chromium(III) tantalate (space group C2/m, monoclinic)
functional: r²SCAN+U
elastic constant C46: -4.0 GPa